Simulation summary

Si2CGe (space group P3m1) by r²SCAN (remark: doubtful: it includes the strain energy of another functional's geometry) => formation energy 0.3 eV atom⁻¹
LaRu3Si2 (space group P6/mmm), on the lattice of ThRu3Si2 by PBEsol => average DOS within approximately ±0.2 eV of the Fermi level 0.906 states/eV per atom
Co8Nb3Ta (space group R3m) by r²SCAN => average DOS within approximately ±0.4 eV of the Fermi level 1.381 states/eV per atom
wurtzite GaAs (space group P63mc), at 1 GPa by GW (G0W0 from PBE) => computed band gap 1.0 eV [experimental value: GaAs (phase not stated) at ambient pressure: band gap = 1.42 eV (crystalline material)]